Calculated properties

When α-NbO2 (space group I41/a) (+2.4% shear strain between [001] and [110]) is calculated with r2SCAN+D3(BJ)-ATM, the calculated lowest direct bandgap is 0.793 eV.

When BeHg3Te4 (space group I-42m, no. 121) is calculated with PBE0, the calculated lowest direct bandgap is 1.389 eV.

When Y6ScInN8 (space group P2/m, no. 10) is calculated with evGW0@r2SCAN, the calculated lowest direct bandgap is 1.090 eV.

We ran HISS on HfS2 (space group P42/nmc, no. 137) and found that its calculated lowest direct bandgap is 1.925 eV and its reciprocal of the direction-averaged inverse hole effective mass is 0.439 m0.